VTaIn₆O₈ (space group Pmm2) (+1.6% biaxial strain parallel to (001)) was studied in HSE, where its calculated minimum direct band gap equals 2.389 eV, its E_strained − E_unstrained equals 1.607 meV per atom and its ⟨σ∥⟩ (tension positive) equals 0.867 GPa.

Within evGW@r²SCAN, Cu₂SrO₂ (space group I4₁/amd) (+1.5% biaxial strain parallel to (110)) is found to have a calculated minimum direct band gap of 2.942 eV. When unstrained Cu2SrO2 (tetragonal, I41/amd) is measured, the optical gap is 3.3 eV (direct, approximate).

Within HSE, GeSi₅ (space group P2/c) (+3% biaxial strain parallel to (001)) is found to have a calculated minimum direct band gap of 0.636 eV, a hole conductivity effective mass (directional harmonic mean) of 0.192 m_e, an E_strained − E_unstrained of 19.43 meV per atom and a ⟨σ∥⟩ (tension positive) of 4.880 GPa.

YLu2TaO7 (space group Cmcm) (+2.25% biaxial strain in the (001) plane, other dimensions held) was studied in GGA-PBEsol, where its calculated minimum direct band gap equals 3.228 eV.

Al₃InS₄ (space group P6₃mc) (+1% biaxial strain parallel to (0001)) was studied in N12-SX, where its calculated minimum direct band gap equals 3.248 eV.

Ga₂Zn₃CdAg₂S₈ (space group P1) was studied in revTPSS, where its calculated minimum direct band gap equals 1.601 eV.

Within LDA, AlGa₄In₃P₈ (space group Pm) (+4.5% shear deformation between [100] and [010]) is found to have a calculated minimum direct band gap of 0.878 eV.

elpasolite AlKCs₂F₆ was studied in HSE, where its calculated minimum direct band gap equals 9.228 eV.

Within SCAN+rVV10, ScBiS3 (space group R3c) (-2% biaxial strain in the (0001) plane) is found to have a calculated minimum direct band gap of 1.767 eV.

AuInGeS4 (space group I-4) was studied in HSE, where its calculated minimum direct band gap equals 2.130 eV.

Within DD-r²SCANH, Cs₂H₂Te (space group C2/c) (+2% (010) biaxial strain, out-of-plane dimension fixed) is found to have a calculated minimum direct band gap of 4.803 eV.

Al₂In₃Sb₂As₃ (space group Imm2) was studied in HSE, where its calculated minimum direct band gap equals 0.626 eV.